Calculated properties

| compound | symmetry | case | theory | remark | result |
|---|---|---|---|---|---|
| rhombohedral Y$_{3}$InAs$_{2}$Te$_{2}$ | R$\bar{3}$m | - | r2SCAN meta-GGA | - | mean surface energy of the equilibrium shape 0.29 J/m²; share of the equilibrium shape on its main form of face 62 %; flatness of the equilibrium shape 3.54; elongation of the equilibrium shape 1; sphericity of the equilibrium shape 0.68; formation energy of a 5 nm particle -1.380 eV per atom |
| orthorhombic GaSi$_{3}$C$_{3}$N | C222$_{1}$ | - | r2SCAN meta-GGA | - | formation energy -0.38 eV/atom |
| tetragonal LaCo$_{2}$Al$_{9}$ | I4$_{1}$/amd | (001) surface plane, spin-paired calculation | r2SCAN meta-GGA | - | surface energy 1.16 J/m2 |
| trigonal Ba$_{4}$Ta$_{2}$O$_{9}$ | P321 | - | r2SCAN meta-GGA | - | electron self-trapping energy 0.48 eV; depth of the self-trapped electron's level 1.71 eV; self-trapping energy of an electron on a metal or metalloid 0.48 eV |
| triclinic Fe$_{4}$C$_{13}$O$_{12}$S$_{4}$ | P$\bar{1}$ | - | r2SCAN+rVV10 | - | net magnetic moment 0.00 μB/atom |
| TaAu4Al | Cmmm | - | r2SCAN meta-GGA | the magnetic order is undecided | net magnetic moment 0.00 μB/atom |
| HgZnBeTe3 | Pmn21 | - | r2SCAN+rVV10 | - | formation energy -0.36 eV/atom |
| MgFeO2 | I41/amd | - | HSE06 hybrid DFT | - | calculated least direct gap 2.94 eV; density 4.80 g/cm³; energy above competing phases 9 meV/atom |
| monoclinic Pt$_{6}$B | C2/c | (001) surface plane | r2SCAN meta-GGA | - | surface energy 1.57 J/m2 |
| rhombohedral AgIn(CO$_{3}$)$_{2}$ | R$\bar{3}$ | - | r2SCAN+rVV10 | - | density 4.93 g/cm³; energy above competing phases -53 meV/atom; cohesive energy 5.25 eV/atom |
| orthorhombic Mg$_{6}$ZnAlSbTe$_{7}$ | Pma2 | - | a search for surface states (r2SCAN+rVV10) | may differ on a face or cut of like energy | calculated part of the gap that surface states fill 0.04 eV; calculated reach of filled surface states into the gap 0.04 eV; calculated reach of empty surface states into the gap 0.00 eV |
| rhombohedral K$_{2}$Na$_{6}$ThTe$_{6}$ | R$\bar{3}$ | - | r2SCAN+rVV10 | - | formation energy -1.23 eV/atom |
| hexagonal Li$_{2}$ZnC$_{6}$As | P$\bar{6}$m2 | - | r2SCAN meta-GGA | - | volume 11.9 Å³/atom |
| SrY4Si3O13 | P63 | (0001) surface | r2SCAN meta-GGA | may be polar | surface energy 1.89 J/m2 |
| La6Sc4Ga3Al2O21(BO3) | C2 | - | HSE06 hybrid DFT | - | calculated least direct gap 4.79 eV; calculated band gap with spin-orbit coupling 4.77 eV; density 5.33 g/cm³; energy above competing phases 40 meV/atom |
| hexagonal Sc$_{4}$Ti$_{3}$N$_{5}$ | P6$_{3}$/mmc | - | r2SCAN meta-GGA | - | bulk modulus 185 GPa |
| trigonal RbLaSi$_{2}$Te$_{2}$O$_{12}$ | P312 | - | r2SCAN+rVV10 | - | bulk modulus 95 GPa |
| DyMgB5O10 | P21/c, #14 | - | r2SCAN meta-GGA | 4f levels left out | calculated band gap 6.91 eV |
| orthorhombic NiAl$_{2}$O$_{4}$ | Pnma | neutral point defect $\mathrm{V_{O}}$, oxygen chemical potential at its upper limit | r2SCAN+U | - | formation energy 6.11 eV |
| Mg6Zn7InTe7Se7 | P1 | (010) surface | r2SCAN meta-GGA | - | surface energy 0.46 J/m2 |
| tetragonal Ba$_{4}$SiTe$_{2}$ | I$\bar{4}$2d | neutral point defect $\mathrm{V_{Te}}$, tellurium chemical potential at its upper limit | r2SCAN meta-GGA | - | formation energy 4.51 eV |
| CuAu2Al2 | P-3m1 | - | DFT-LDA | - | density 10.81 g/cm³; energy above competing phases 108 meV/atom; states at Fermi level 0.25 per eV per atom |
| cubic ScHfOs$_{2}$ | Fm$\bar{3}$m | (311) surface plane | r2SCAN meta-GGA | - | work function 3.53 eV |
| tetragonal Lu$_{2}$ScSi$_{2}$ | P4/mbm | - | r2SCAN meta-GGA | - | largest atomic moment 0.15 μB; magnetisation 0.06 T; size of the spin polarisation at Fermi level 8 % |
| monoclinic AlRhBr$_{2}$Cl$_{4}$ | C2/c | start: r²SCAN | GW (G₀W₀@r2SCAN) | - | calculated band gap 3.57 eV |
| orthorhombic TlInCl$_{2}$ | Amm2 | - | r2SCAN+rVV10 (on a learned potential's structures, which DFT didn't relax again where its forces were small, with any size correction from that potential's own relaxations) | - | migration barrier for Cl by vacancies in all three directions 0.58 eV |
| HfAs2O7 | P212121 | - | r2SCAN meta-GGA | - | density 4.47 g/cm³; energy above competing phases 32 meV/atom; cohesive energy 5.24 eV/atom |
| rhombohedral RbLaO$_{2}$ | R$\bar{3}$m | - | r2SCAN meta-GGA | - | shear modulus 37 GPa; Young's modulus 94 GPa |
| orthorhombic Zn$_{2}$TiO$_{4}$ | Imma | point defect $\mathrm{H_{i}}$ | r2SCAN, against HSE06's band edges | - | defect's donor level, below the conduction-band bottom 0.37 eV; defect's deepest level, from the nearer band edge 0.37 eV; formation energy of interstitial H⁺ at the valence-band top, from H2 gas -1.19 eV |
| tetragonal LiCuP$_{2}$N$_{4}$ | I$\bar{4}$ | - | r2SCAN meta-GGA | - | net magnetic moment 0.00 μB/atom |
| CaIrGe | P4/nmm | - | r2SCAN meta-GGA | - | net magnetic moment 0.00 μB/atom |
| hexagonal Mg$_{4}$As$_{2}$Te | P6$_{3}$/mmc | - | r2SCAN meta-GGA | - | calculated band gap 1.40 eV |